Simulation summary

HISS predicts that H_i near the a-HfO₂/a-InGaZn₄O₇ interface (on the a-InGaZn₄O₇ side, 6.4 Å from interface 2, bonds: 1 O at charge +1, 1 Ga at charge -1) (remark: one site in one model; a metastable level in HSE06; the same calculation in HSE06 missed its lab check) has an ε(0/-1) − E_VBM, a-InGaZn₄O₇ of 2.12 eV.

r2SCAN meta-GGA predicts that substitutional nitrogen (N_O) near the interface in an amorphous Al₂O₃-on-InGaZn₄O₇ stack, both layers amorphous (6.4 Å from interface 1 on the amorphous InGaZn₄O₇ side) (remark: one site in one model; a metastable level in HSE06; the glass itself may hold the carrier; includes a wider rearrangement of the stack; the same calculation in HSE06 missed its lab check) has an ε(+1/0) − E_VBM, a-InGaZn₄O₇ of 0.82 eV.